Simulation summary

Q: What does LAK give for tetragonal GeSe₂ (space group #122) (+0.8% equibiaxial strain in (001))?
A: The effective mass of electrons is 0.73 m_0.

Q: What does DFT (PBEsol) give for tetragonal InAcOS₂ (space group #129)?
A: The effective mass of electrons is 1.47 m_0.

Task: estimate the WC result for monoclinic FeRuP₄ (space group #10) (remark: doubtful: the gap is so narrow that the bands may be inverted).
Answer: effective mass of electrons 1.18 m_0

Q: What does LMBJ give for monoclinic Na₂BaGeSSe₃ (space group #8) ((001) biaxial strain, ε_∥ = +2%, ε_⊥ = 0)?
A: The effective mass of electrons is 0.65 m_0.